DFT results

Task: estimate the PBE+U result for Gd6Pd7Cd (R-3).
Answer: unit-cell parameter a 13.45 angstrom and c-axis length 5.931 angstrom